Co(CH2CHCH2) adsorbed on Co/Si-terminated CoSi(100) was studied in rev-vdW-DF2 (remark: this method missed its lab check), where its formation energy (reference species: Co(s), CH4(g), H2(g)) equals 2.37 eV. Within transition-state theory on HSE06-D3(BJ)//r2SCAN+rVV10, the reaction O-H* + Ru(cymene)(chd) → O-Ru(chd)(cymene·H)* (Ru(cymene)(chd) = (1,3-cyclohexadiene)(p-cymene)ruthenium) on amorphous HfO2 with 6.7×10¹⁴ OH/cm² (supercell area 1.19 nm², p_gas = 10 Pa) (remark: r2SCAN+rVV10 missed its lab check on sticking probabilities; a lower path may exist; one patch of a glass that a learned potential made; with estimated vibrations) is found to have a log10 of the first-order rate constant for reaction of the adsorbed species, in s⁻¹, at 250 °C of -6.1. Within LAK on r2SCAN geometries, an O atom (neighbours Ga at 1.84 Å (which has 4 O), Ga at 1.85 Å (4 O), Ga at 2.09 Å (4 O); 2.84 Å from the defect) at an O vacancy holding one H (charge 0; as H on metal; the missing O was bonded to 3 Ga; nearest metals Ga at 1.8 Å, Ga at 1.8 Å, Ga at 2.5 Å, Ga at 3.1 Å and Ga at 3.4 Å) in amorphous Ga2O3 (remark: a learned potential made the glass; this form is never the stable one in HSE06) is found to have a Ns↑ − Ns↓ in the atom's PAW sphere of 0.010 electrons and a p component of the local spin magnetization in the PAW sphere of 0.054 electrons. Within r2SCAN+rVV10, C/Al(111) (single adatom) is found to have a nearest-neighbour distance to Al at the preferred adsorption site of 1.91 Å, a vertical distance above the outermost atom of the clean surface, at the minimum-energy site of 0.09 Å, an unsigned Hirshfeld spin moment of the adatom in its ground-state adsorption site of 0.00 Bohr magnetons and an E_hcp − E_fcc of -0.466 eV.